Calculations on C incorporated on the N sublattice next to C incorporated on the Si sublattice in beta-Si3N4 (charge -3, on the N site with 3 Si at 1.73 to 1.74 Å) with r²SCAN yield a Bader charge of N (one atom 2.9 Å from the defect's centre) of -2.31 e, a Bader charge of N (one atom 3.1 Å from the defect's centre) of -2.31 e, a Bader charge of Si (one atom 3.2 Å from the defect's centre) of 3.08 e, a Bader charge of Si (one atom 3.3 Å from the defect's centre) of 3.07 e, a Bader charge of N (one atom 3.3 Å from the defect's centre) of -2.31 e and a Bader charge of N (one atom 3.5 Å from the defect's centre) of -2.32 e.